Simulation summary

Formula & System & Theory & Remark & Δγ_GB (specific resistance change from the clean GB) [fΩ m²] & RA product [fΩ m²] & Mean reflection coefficient for electrons [%] & Area-normalized Landauer conductance [×10¹⁵ S/m²] \\
\hline
Sc at the Σ11 (113) symmetric tilt boundary about [1-10] in fcc Ir & substitutional (Ir replaced), solute loading 2.72 atoms per nm² & PBEsol+SOC + Landauer transport & the same calculation in r2SCAN missed its lab check on pure metals' clean boundaries; may not be converged & 0.252 & 0.580 & 52.9 & 0.9129 \\
F at the (310)[001] Σ5 STGB of bcc W & interstitial solute, 6.3×10¹⁴ atoms/cm² & PBEsol + Landauer transport & the same calculation in r2SCAN missed its lab check on pure metals' clean boundaries; the solute changed the boundary's structure; may not be converged & 0.52 & 1.55 & 59.6 & 0.3838 \\
interstitial F at the Σ7 (321)[-111] symmetric tilt grain boundary in CsCl-type RuAl & 1.0 solute atoms per nm² & PBEsol + Landauer transport & the same calculation in r2SCAN missed its lab check on pure metals' clean boundaries; may not be converged & -0.050 & 1.02 & 58.3 & 0.5699 \\
O at the Σ11(332)[1-10] STGB in bcc Mo & interstitial solute, 1.07×10¹⁴ atoms/cm² & r2SCAN + Landauer transport & this method missed its lab check on pure metals' clean boundaries; may not be converged & 0.015 & 0.929 & 52.8 & 0.5683 \\
Co at the Σ7 (21-30) symmetric tilt boundary about [0001] in hcp Ru & substitutional (Ru replaced), solute loading 3.28 atoms per nm² & LDA + Landauer transport & the same calculation in r2SCAN missed its lab check on pure metals' clean boundaries; what a magnetic solute adds depends strongly on the functional; the functionals differ on the solute's moment; may not be converged & 0.016 & 0.589 & 46.3 & 0.7858 \\
oxygen at a coherent Σ3 (111)[1-10] twin boundary in face-centered cubic rhodium & interstitial solute, 1.33×10¹⁴ atoms/cm² & PBEsol + Landauer transport & the same calculation in r2SCAN missed its lab check on pure metals' clean boundaries; the solute hardly binds there; the solute's site lies off the boundary plane; may not be converged & 0.0769 & 0.155 & 25.4 & 1.642 \\
substitutional Zn on Cu sites at the θ-CuAl2 (101)[010] symmetric tilt boundary & 4.34 solute atoms/nm² & r2SCAN + Landauer transport & this method missed its lab check on pure metals' clean boundaries; a lower structure of the clean boundary exists; the solute hardly binds there; the solute's site lies off the boundary plane; may not be converged & 0.061 & 0.730 & 41.6 & 0.5700 \\
S at the Σ5 (210)[001] symmetric tilt grain boundary in fcc Cu & substituting for Cu, 3.5 solute atoms per nm² & PBEsol + Landauer transport & the same calculation in r2SCAN missed its lab check on pure metals' clean boundaries & 0.486 & 0.626 & 42.1 & 0.6720 \\